First-principles data

| crystal | symmetry | system | functional | remark | result |
|---|---|---|---|---|---|
| α-cristobalite SiO2(101) slab bearing 4.9 single silanols (≡Si-OH) per square nanometer of surface | - | band of the bend of OH bonded to Si (the higher in wavenumber of 2 such; one mode per cell) at the reacting site after the step O-H* + Hf(OiPr)4 → O-Hf(OiPr)3* + iPrOH, lateral cell size 1.6 nm² | r2SCAN+rVV10 | such values missed their lab check in r2SCAN+rVV10; the product may have lower forms | harmonic wavenumber 1086 cm-1; harmonic wavenumber with D in place of H 805 cm-1 |
| added sulfur atom in amorphous WSi2 | - | one cell, migration-limiting saddle on the easiest endless route, neighbours Si 2.11 Å, Si 2.13 Å, W 2.31 Å, zero-point energy not included | PBEsol on rescaled r2SCAN geometries | not checked against measurements; a most stable site has a host atom moved to another place, and a lower one may have been missed; for H in metallic glasses such barriers are mostly above the measured ones; a learned potential made the glass | activation energy of diffusion 3.32 eV |
| ZrAl3 | No. 139 | isolated 0.71 nm thick (110) slab, D023, 5 atomic planes, Al termination on top and bottom | DFT (r2SCAN) | - | relaxed interlayer spacing (layers 1 and 2 from the top) 1.158 Å; relaxed interlayer spacing (layers 2 and 3 from the top) 1.541 Å; relaxed interlayer spacing (layers 3 and 4 from the top) 1.541 Å |
| monoclinic HfO2 | P21/c | Al on Hf's site next to Al on Hf's site, in its lowest form at each charge | DFT (r2SCAN) | not checked against measurements | relaxation volume (charge -2, Fermi level at the valence band top) -3.7 Å³; relaxation volume (charge -2, Fermi level at the conduction band bottom) -5.4 Å³; slope of the formation energy with tensile biaxial strain in the (001) plane (charge -2, Fermi level at the valence band top) 240 meV/%; slope of the formation energy with tensile strain under uniaxial stress along [100] (charge -2, Fermi level at the valence band top) -38 meV/% |
| otherwise clean Ge(001)-(2×1) surface | - | reaction CH2* → CH* + H* (decomposition of an adsorbed fragment; the group's H moves to a surface Ge atom that is bonded to its site) bridging neighbouring atoms of two dimers in one row (Ge and Ge), 2.56 nm² slab cell | r2SCAN+rVV10 | other bonds change too; the surface rearranged as it relaxed | zero-point correction to the reaction energy -0.12 eV |
| antipolar orthorhombic (Pbca) Hf0.5Zr0.5O2 with Ti on 12.5% of the cation sites | - | clamped to the polar phase's (111) plane at -2% biaxial strain, in its own lowest orientation, one quasi-random Hf14Zr14Ti4O64 cell | r2SCAN+rVV10 | not checked against measurements | energy relative to the polar Pca21 film -19.4 meV per formula unit |
| zinc blende GaP | - | point defect Os_Ga, charge 0, spin 1/2, about C3v symmetry, nucleus: Ga with 4 P at 2.36 Å, 7.78 Å from the atom with the most spin, mean of 3 alike | r2SCAN on HSE06 geometries | - | net spin on the atom (in its Voronoi cell) 0.005 electrons |
| HF2⁻-induced Si–H bond rupture in SiH(SiH3)(OH)-H (a molecular model of silicon) in aqueous media | - | plus 3 explicit H2O, etchant conc. 1 M, proceeding associatively | r2SCAN-D4/SMD//B3LYP-D4 | this method missed its lab check; the change with temperature is unreliable | log10 of the Eyring rate per bond in s⁻¹ (80 °C, 1 mol/L of etchant) 4.2 |
| aluminum vacancy point defect sitting on the 180° wall between polar domains, wall plane (21-30), in AlN with the wurtzite (B4) structure | - | IDB* domain wall, kink-to-kink distance 2½ cells, step carried by the kinks already present, charge state q = -3, planar defect density of 1 per 123 Å² of wall | r2SCAN on r2SCAN+rVV10 geometries | not checked against measurements; uncorrected for its images' field, which can attract the wall | size of its energy difference between the two domains 0.000 eV |
| diffusion of the Ti self-interstitial along the Σ13 (510)[001] symmetric tilt grain boundary in rock-salt TiN | - | - | DFT (PBEsol) | not checked against measurements | segregation energy from the same defect in bulk TiN (negative if bound) -8.97 eV |
| surface reaction SiH2Cl2_ad → SiHCl2_ad + H_ad on Si-terminated TaSi2(10-12) in the presence of 17.7 coadsorbed Ta per nm² | - | simulation cell of 1.53 nm² in the surface plane | RPBE//rev-vdW-DF2 | the layer has a lower arrangement that the search missed; the barrier may be far too high, as the path may not begin at the reactant's lowest pose; the saddle is mainly another motion than the bond's breaking; the clean surface's value is doubtful; further bonds break past the saddle; it binds differently on the clean surface | energy of the transition state less that on the clean surface, both relative to the gas -0.02 eV |
| α-Al2O3(1-102) (hydroxylated, terminal OH: 4.1 nm⁻², bridging OH: 4.1 nm⁻²) | - | band of the O-H stretch of OH bonded to Al (one mode per cell) at the reacting site after the step O-H* + HfCl4 → O-HfCl3* + HCl, lateral cell size 1.2 nm² | DFT (PBEsol) | not checked against measurements; the product may have lower forms | infrared intensity (per cell, field normal to the surface) 13 km/mol |
| first transition state in the aqueous cleavage of the Si-O bond of SiH(GeH3)2-OH (a cluster model of SiGe) by OH⁻ | - | 3 further explicit waters, etchant at 1 mol/L, associative path; at this point: Si-O forms | B3LYP-D4/C-PCM | - | Si-O distance (bond to the leaving group) 1.677 Å; magnitude of the imaginary frequency 82 cm-1; Si-O distance (forming bond) 2.565 Å; angle between the forming bond and the bond to the leaving group 77 degrees |
| Ti2CN | No. 141 | one extra Sb atom, ordered alloy, N-site substitution by the kick-out mechanism | DFT (r2SCAN) | - | Bader charge of Sb -0.35 e; magnetic moment of Sb 0 μB; relaxation volume 28.5 Å³; shortest Sb-C distance 2.10 Å; shortest Sb-Ti distance 2.41 Å |
| gas-phase reaction SiCl4 + (CH3)2NNH2 → SiCl3NHN(CH3)2 + HCl | - | - | ωB97X-D3(BJ) | - | Si-N distance (new bond in the first product) 1.68 Å; Si-N Mayer bond order (new bond in the first product) 1.29; Hirshfeld charge on the Si in the first product 0.37 e; H-Cl distance (new bond in the second product) 1.28 Å; H-Cl Mayer bond order (new bond in the second product) 0.99 |
| amorphous In-Zn-O with In:Zn = 2:1 | - | Zn atom (bonded to 4 O; 2.89 Å from the defect) at interstitial H (charge +1; as a hydroxyl; nearest metals In at 2.6 Å, In at 2.6 Å, In at 2.7 Å, Zn at 2.8 Å and Zn at 2.9 Å) | LAK on r2SCAN geometries | such values missed their lab check; a learned potential made the glass | quadrupole coupling C_Q of ⁶⁷Zn 29.3 MHz |
| interstitial O near the interface of Al2O3 on As-terminated In0.5Ga0.5As(001) | - | 3.1 Å into the In0.5Ga0.5As from interface 1, the upper As-terminated (001) face of In0.5Ga0.5As against Al2O3, bonded to 1 As + 1 Ga at charge 0, bonded to 1 Al + 1 Ga at charge -2 | hybrid DFT (HSE06) | one site in one model; not converged with the cell's size; its depth differs with its charge; this method missed its lab check | effective correlation energy U (charge -1) -0.31 eV |
| amorphous Ga-Zn oxide (Ga:Zn = 1:5) | - | O atom (neighbours Ga at 1.83 Å (which has 3 O), Zn at 1.99 Å (4 O), Zn at 2.20 Å (5 O), Zn at 2.21 Å (5 O); 2.95 Å from the defect) at an O vacancy with one H 3.4 Å away (charge 0; as H on metal; the missing O was bonded to 1 Ga and 3 Zn; the metals nearest to the vacant site are Ga at 1.6 Å, Zn at 1.9 Å, Zn at 2.4 Å, Zn at 2.5 Å and Zn at 3.3 Å) | HSE06 on r2SCAN geometries | a learned potential made the glass; the structure isn't a minimum in HSE06; this form is never the stable one in HSE06 | net s spin on the atom (in its PAW sphere) 0.005 electrons; net p spin on the atom (in its PAW sphere) 0.065 electrons |
| Mg on the Al site at the Σ11 (113)[1-10] symmetric tilt GB in L1_2 Al3Sc | - | boundary loaded with 0.9 solute atoms per nm² | RPBE | not checked against measurements | segregation energy from the same sort of site in bulk Al3Sc (negative if bound) (most stable site) -0.13 eV |
| F-43m BAs with [Ge_B] = 1.1×10²¹ cm⁻³ (3.12% of B sites) | - | periodically repeated neutral dopants, lattice constants fixed at the undoped r2SCAN values, no SOC | TASK on r2SCAN geometries | not checked against measurements | band velocity relative to the undoped band's (corrected for the array's band folding, at the Fermi surface) 0.97; spectral weight kept by the unfolded band (at the Fermi surface) 78 %; share of the band on Ge (at the Fermi surface) 8.6 %; share of the band on the replaced atom before doping (at the Fermi surface) 1.4 % |
| CH4 adsorbed on InP(100)-(2×2), ending in P dimers with one H each | - | non-dissociative adsorption, θ = 0.72 nm⁻² | r2SCAN+rVV10 | not checked against measurements | adsorption energy (negative if bound) -0.21 eV |
| substitutional Y on the Mo site with an adjacent H adatom in freestanding single-layer 2H-MoS2 | - | - | dielectric-dependent range-separated hybrid r2SCAN | - | highest stable charge 1 e; lowest stable charge -2 e |
| ZrN | Fm-3m | randomly placed Ru atoms on Zr sites, 12.0 per 100 lattice sites, or 24% of the Zr sites | DFT (PBEsol) | - | root-mean-square displacement of the atoms from their lattice sites 0.19 Å; largest principal strain against the perfect crystal at equal volume (in any cell, uncertain by up to 2 points) 1.3 % |
| the aqueous cleavage of the Si-H bond of SiH(GeH3)2-H (a cluster model of SiGe) by water (helped by NH3) | - | 3 further explicit waters, etchant at 1 mol/L, associative path | PBE0-D3(BJ)/SMD//B3LYP-D4 | this method missed its lab check; in ωB97M-V/SMD it lies below a neighboring minimum, so is no barrier from that side | Gibbs energy of the third transition state relative to the separated reactants (H transfer, 25 °C) 85.4 kJ/mol |
| gas-phase reaction Ru(Me-amd)2(CO)2 → Ru(Me-amd)2(CO) + CO | - | Me-amd: N,N'-dimethylacetamidinato | a collision-limit estimate on PBE0-D3(BJ) | not checked against measurements | log10 of an upper bound on the high-pressure rate constant in s⁻¹ (200 °C) -2.3; log10 of an upper bound on the high-pressure rate constant in s⁻¹ (300 °C) 1.3 |
| gaseous Rh(EtCp)2 | - | name: bis(ethylcyclopentadienyl)rhodium | binary-encounter-Bethe (BEB) theory on G0W0 levels//ωB97X-D3(BJ) | not checked against measurements | total electron-impact ionization cross section at 50 eV 43.1 Å²; total electron-impact ionization cross section at 70 eV 45.0 Å²; total electron-impact ionization cross section at 100 eV 43.4 Å²; total electron-impact ionization cross section at 200 eV 34.1 Å²; total electron-impact ionization cross section at 500 eV 19.9 Å²; total electron-impact ionization cross section at 1000 eV 12.0 Å² |
| bare RuAl(110) surface | - | ordered monolayer of the carboxylic acid C12H24O2 (R-COOH → RCOO* + ½ H2, R = undecyl), 5.32 molecules/nm², 2 per cell | BEEF-vdW on rev-vdW-DF2 geometries | not checked against measurements; r2SCAN+rVV10's magnetism here may be an artefact | reaction energy per molecule (from the uncoated surface and the gas, negative if favourable) -1.67 eV; work function of the uncoated surface 4.91 eV |
| hydroxylated m-ZrO2(-111) slab with 4.5 bridge-bonded OH per nm² of surface | - | surface O atom (bonded to Zr, and to Al of the adsorbate; accepting an H bond from O; 0.3 Å above the adsorbate-free surface's top heavy atom) beside the adsorbed product of the step O-H* + AlMe2Cl → O-AlMeCl* + CH4, adsorbed at an areal density of 0.75/nm² | r2SCAN on r2SCAN+rVV10 geometries | the product may have lower forms | Bader charge of O (ground state) -1.43 e; Bader charge of O (with the core hole, counting its charge) -0.84 e |
| P adatom on Ru(0001) | - | - | transition-state theory on RPBE with r2SCAN+rVV10's prefactor | the same calculation in r2SCAN+rVV10 missed its lab check on barriers | rate per path of hopping in the easiest direction (25 °C) 200000 s⁻¹; rate per path of hopping in the easiest direction (100 °C) 6.4e+06 s⁻¹; rate per path of hopping in the easiest direction (250 °C) 3.3e+08 s⁻¹; rate per path of hopping in the easiest direction (400 °C) 3e+09 s⁻¹ |
| β-Ga2O3 | C2/m | vanadium (V, which isn't a vacancy) on Ga's site, on the Ga site with 6 O neighbours at a mean 2.00 Å, net spin 0 μB at charge +2 and 1 μB at charge +1, in a metastable form at charge +2 | HISS | such barriers missed their lab check, and real ones can be far lower | Marcus capture barrier (electron capture at charge +2) 1.59 eV |
| B at the Σ5 (210)[001] symmetric tilt grain boundary in bcc W | - | 1.11 solute atoms per nm² | DFT (r2SCAN) | this method missed its lab check | segregation energy from its most stable site in bulk W (negative if bound) (most stable site) -4.20 eV |
| gas-phase protolysis Ni(tmeda)Cl2 + H2O2 → Ni(tmeda)(OOH)Cl + HCl | - | tmeda: tetramethylethylenediamine | ωB97M-V//ωB97X-D3(BJ) | this method missed its lab check on transition metals' reaction enthalpies | reaction enthalpy at 298 K 72.4 kJ/mol; Gibbs energy of reaction at 100 °C and 1 bar 79.0 kJ/mol; Gibbs energy of reaction at 200 °C and 1 bar 80.7 kJ/mol; Gibbs energy of reaction at 300 °C and 1 bar 82.3 kJ/mol; Gibbs energy of reaction at 400 °C and 1 bar 83.8 kJ/mol |